{"formula": "W3Co3Pt2", "sg": "Pmm2", "xc": "r2SCAN-L", "electronic DOS in a window of about ±0.2 eV centered on the Fermi energy [states/eV per atom]": 0.762, "spin polarisation in the vicinity of the Fermi level [%]": -29.07, "highest spin magnetic moment among all atomic sites [μB]": 1.717}
{"formula": "Ti2Sn", "sg": "P63/mmc", "case": "+3.6% shear strain between [1-100] and [0001]", "xc": "v2-sregTM", "remark": "doubtful: the average over energy may be far from the value at the Fermi level itself, and can even change the other way", "electronic DOS in a window of about ±0.2 eV centered on the Fermi energy [states/eV per atom]": 0.571}
{"formula": "Ag3HfF7", "sg": "Cm", "xc": "HSE", "calculated band-gap energy [eV]": 3.35}
{"formula": "Ba3FeSn2O9", "sg": "P-3m1", "case": "at 10 GPa", "xc": "LDA (VWN)", "electronic DOS in a window of about ±0.4 eV centered on the Fermi energy [states/eV per atom]": 0.285, "spin polarisation in the vicinity of the Fermi level [%]": -36.66, "highest spin magnetic moment among all atomic sites [μB]": 2.978}